Computed values

When α-In2Se3-like monolayer Ga2S3 (fixed-cell homogeneous polarization reversal path at a biaxial strain of -1%) is calculated with PBEsol (remark: not checked against measurements), the switching barrier is 117.88 meV per 5-atom cell.

We ran r²SCAN on a Ga atom (bonded to 5 O; 3.79 Å from the defect) at an O vacancy (charge 0; the missing O was bonded to 1 In, 1 Ga and 2 Zn; nearest metals Ga at 1.5 Å, Zn at 1.5 Å, Zn at 2.3 Å, In at 2.7 Å and Ga at 3.4 Å) in amorphous 1:3:2 indium-gallium-zinc oxide (remark: not checked against measurements; a learned potential made the glass; with the core hole its sign may differ) and found that its initial-state Ga 1s binding-energy shift (relative to its element's mean in the defect-free film) is 0.09 eV and its initial-state Ga 1s binding-energy shift (relative to the same atom without the defect) is -0.09 eV.

We ran r²SCAN+rVV10//rev-vdW-DF2 on an adlayer of RuCp on Ru(10-15) (periodic surface cell of 1.35 square nanometres) (remark: not checked against measurements; a forced packing, past saturation) and found that its mean formation energy per adsorbate (5.2 per nm², against Ru(s), CH4(g) and H2(g)) is 6.05 eV.

We ran r²SCAN ΔSCF on r²SCAN+rVV10 geometries on a surface O atom (bonded to 3 Mo, and to Si of the adsorbate; 0.3 Å above the adsorbate-free surface's top heavy atom) beside reacted SiCl4 (split into Cl3Si (on O) and Cl (on Mo)) on Mo(110), with half a layer of O in threefold hollows (2×1) (coverage 0.89 per nm²) (remark: its lab check passed, but had no case like this; other products may be lower) and found that its core-level O 1s binding energy (from the Fermi level, calibrated to one measured line) is 531.92 eV.